crystal & symmetry & case & method & remark & result \\
\hline
Zr$_5$AgSn$_3$ & #193 & - & PET-MAD-S 1.6 (machine-learned potential) & - & energy of formation -0.55 eV/atom \\
Ba3Sr3Bi2SbCl3 & Cm & - & PBEsol & - & longitudinal speed of sound in a polycrystal 2.596 km/s; transverse speed of sound in a polycrystal 1.396 km/s; elastic Debye temperature 140.1 K \\
WCo$_2$Ni & #139 & (100) slab, film 9.0 angstroms in thickness & LDA & - & work function 5.12 eV \\
NiCu2 & P-3m1 & neutral Ni vacancy, 27-atom cell & r²SCAN+rVV10 & - & density of states within about 0.4 eV of the Fermi level 0.610 states/eV per atom; spin polarisation near the Fermi level -39.52 %; largest spin moment on one atom 0.562 μB \\
NbMoS3Se & Pm & sheet, 4 layers & LDA & - & density of states within about 0.2 eV of the Fermi level 0.589 states/eV per atom \\
Rb$_2$TlBr$_3$ & #71 & (001) slab, film 21.5 angstroms in thickness & PBEsol & - & surface energy 0.20 J/m2 \\
GaAl$_2$B$_2$N$_5$ & #44 & - & r²SCAN+SOC & - & energy of formation -1.05 eV/atom \\
RhPt$_2$Sn$_4$ & #166 & (10-11) slab, film 10.9 angstroms in thickness & HSE06 & doubtful & density of states within about 0.2 eV of the Fermi level 0.361 states/eV per atom \\